Compound; System; Method; Remark; Charge-transition level (+3/+2) above the valence band edge of bixbyite In2O3 [eV]
an O vacancy with added H near the interface of amorphous Al2O3 on bixbyite In2O3(001); 7.3 Å into the bixbyite In2O3 from interface 1; TASK; "one site in one model; one charge is only metastable; the passivant doesn't stay bonded at the defect; its depth differs with its charge; the same calculation in HSE06 missed its lab check"; 2.72